DFT results

According to r²SCAN, CaAu5Zn [I-4m2] has a resistivity–mean free path product along the worst axis of 17.1 ×10⁻¹⁶ Ω m². According to r²SCAN, Ca4Ga3Sn [Pmm2] has a resistivity–mean free path product along the worst axis of 66.1 ×10⁻¹⁶ Ω m². At the r²SCAN level, La2NiIrZn4 [Amm2] shows a resistivity–mean free path product along the worst axis of 29.8 ×10⁻¹⁶ Ω m². At the r²SCAN level, CaNiSi2 [P6_3/mmc] shows a resistivity–mean free path product along the worst axis of 16.4 ×10⁻¹⁶ Ω m².